First-principles data

Q: What does MACE-MPA-0 (machine-learned potential) give for ZrHfNbN3 (P3m1, No. 156)?
A: The K0 is 275 GPa.

Task: estimate the SevenNet-l3i5+D3(BJ) (machine-learned potential) result for BiCuO2 (P6_3/mmc, No. 194).
Answer: ΔEf -0.84 eV atom⁻¹

Task: estimate the GGA-PBEsol result for CsMgBeCl5 (P1, No. 1).
Answer: mass per unit volume 2.498 g/cm³, average nearest-neighbor distance 2.269 Å, unit-cell parameter a 5.620 Å, length of lattice vector b 5.964 Å, c-axis length 7.753 Å and mean interatomic distance between beryllium and its 4 nearest neighbouring atoms 2.025 Å

Q: What does MACE-MPA-0 (machine-learned potential) give for Ga3AlN3As (P3m1, No. 156)?
A: The ΔEf is -0.48 eV atom⁻¹.

Q: What does r2SCAN+D3(BJ) give for Cu2VS4 (P-42m, No. 111)?
A: The unit-cell parameter a is 5.357 Å, the c-axis length is 4.937 Å, the mass per unit volume is 3.589 g/cm³, the average nearest-neighbor distance is 2.194 Å and the mean interatomic distance between sulfur and its 3 nearest neighbouring atoms is 2.229 Å.

Task: estimate the GGA-PBEsol result for Sc2CuAgSn2S6 (Cm, No. 8).
Answer: polycrystalline shear wave velocity 2.157 km/s and elastic Debye temperature θD 261.9 K

Q: What does RPA@r2SCAN give for Li2TaNbO4 (P-6m2) (1 + 1 superlattice) (remark: doubtful: it includes the strain energy of another functional's geometry)?
A: The ΔEf is -2.57 eV atom⁻¹.

Q: What does evGW@r2SCAN give for Ba3Sc4O9 (R-3)?
A: The computed E_gap is 5.85 eV.

Task: estimate the r²SCAN result for Na2CdZn3AlGaO8 (P1, No. 1) (remark: doubtful).
Answer: mh* (harmonic average over directions) 1.141 m_e

Q: What does optB88-vdW give for high-temperature Ru2Ge3?
A: The computed E_gap is 0.38 eV.
In the lab, it shows a band gap of 0.34 eV (tetragonal (high-temperature), high-temperature phase, from resistivity, resistivity vs temperature).

Q: What does r²SCAN give for NiAs-type ScTe (ε_[11-20] = +3%, uniaxial)?
A: The mass per unit volume is 5.514 g/cm³, the average nearest-neighbor distance is 2.951 Å, the d_min(Te–first shell) is 2.951 Å and the longest Te–X distance (X = first-shell neighbor) is 2.968 Å.
When unstrained ScTe (hexagonal, P63/mmc) is measured, the density is 5.65 g/cm³ (298 K).

Task: estimate the GGA-PBEsol result for InAl2Ga3N6 (P1, No. 1).
Answer: ΔEf -0.77 eV atom⁻¹